{"compound": "4H-SiC (P63mc) with Tl on 6.25% of the C sites (3.0×10²¹ cm⁻³)", "system": "periodic array of neutral dopants, site beside 4 Si (hexagonal), at the undoped r2SCAN lattice, site symmetry 3m, no spin-orbit coupling", "method": "TASK on r2SCAN geometries", "remark": "not checked against measurements; the structure may be peculiar to so small a cell; another form is close in energy, and other methods may prefer it; one dopant per cell can't show mixed charge states", "number of free carriers per dopant atom in the host bands": 0.00}
{"compound": "ruthenium-doped 2H-WSe2 (P63/mmc) at a doping level of 6.7×10²⁰ atoms/cm³ (4.17% W-site substitution)", "system": "bulk layered material, dopants in the neutral charge state, periodically repeated, pristine-host r2SCAN+rVV10 cell, C2v (mm2) point symmetry at the dopant site, without SOC", "method": "r2SCAN on r2SCAN+rVV10 geometries", "remark": "not checked against measurements; another form is close in energy, and other methods may prefer it; one dopant per cell can't show mixed charge states", "number of free carriers per dopant atom in the host bands": 0.00}